Simulation summary

DFT-HSE06 predicts that a Sc-for-Si substitution in amorphous O66.67Si33.33 (remark: this method failed its lab check; a learned potential made the glass; HSE06 spreads holes too much in silica) has a SD of the (0/-1) level above EV over sites of 0.24 eV.